First-principles data

transition-state theory on r²SCAN+rVV10 predicts that the etch step (*Si)2SiBr2 + HBr(g) → (*Si)SiBr3 + *SiH (HBr breaking the Si-Si back bond; once the site has reacted with 1 HBr) on Br-terminated Si(100)-(2×1), one Br per dimer atom (surface area of 1.18 nm² per cell) (remark: this method missed its lab check on barriers; a lower path may exist; includes the strain of a crowded layer) has a log10 of the rate of passing over the activation barrier in s⁻¹ per available site, gas reactant at 1 Torr, 25 °C of -25.3, a log10 of the rate of passing over the activation barrier in s⁻¹ per available site, gas reactant at 1 Torr, 250 °C of -13.5, a log10 of the rate of passing over the activation barrier in s⁻¹ per available site, gas reactant at 1 Torr, 600 °C of -7.1, a log10 of the rate constant (s⁻¹) from the adsorbed state at 25 °C of -19.7 and a log10 of the rate constant (s⁻¹) from the adsorbed state at 250 °C of -6.5.

ωB97M-V/SMD//B3LYP-D4 gives the second transition state in the aqueous cleavage of the Si-N bond of Si(NH2)F2-N(SiH3)2 (a cluster model of silicon nitride) by HF with H3O⁺ (3 further explicit waters, etchant at 1 mol/L, its parts already together, associative path; at this point: Si-O forms) a Wiberg bond index of the Si–N bond to the leaving group of 0.74, a q_IAO(central Si) of 1.94 e, an IAO charge on the leaving N of -1.34 e and a Wiberg index of the developing Si···O bond of 0.06.

r²SCAN+rVV10 predicts that a short-circuited SrRuO3/PbTiO3/SrRuO3 (001) capacitor with a tetragonal P4mm film and RuO2-terminated electrodes (17 cation planes thick, ending in PbO, cubic perovskite SrRuO3 strained to fit the film, abrupt single-domain model, with Ba in place of all the outermost cations at its top interface, at the bottom electrode) (remark: this method missed its lab check; carriers spilled into the film in r2SCAN+rVV10, so barriers and fields reflect a pinned band edge, not the interface; sensitive to spin; a band edge is near the Fermi level in r2SCAN+rVV10, so carriers may spill into the film; includes any change in the interface's bonding) has a change in electron Schottky barrier height on polarization reversal (P away from minus toward the electrode) of 1.02 eV, a Φ_n(P away from electrode) − Φ_n(P toward electrode), scaled to a thick film of 1.81 eV and an effective screening length of 0.087 Å.

CCSD(T)//ωB97X-D3(BJ) gives the addition MoO2I2(g) + H2(g) → MoH(O)(OH)I2(g) (remark: not checked against measurements; its basis overbinds saddles with such heavy atoms, so the barrier is probably too low) a ΔH‡(298 K) relative to separated reactants on the singlet surface of 176.6 kJ/mol.